Q: What does r²SCAN+SOC give for a neutral Mg vacancy (site 1 of 2) in Mg4Ta3TiN8 (R-3m) (32-atom cell, from the pure elements) (remark: doubtful: it includes the strain energy of another functional's geometry)?
A: The defect formation energy is 1.85 eV.

Task: estimate the PET-OMat-S (machine-learned potential) result for the (11-20) trigonal PtSbSe surface (#156) (15.5 Å film).
Answer: γ_surf 0.66 J m-2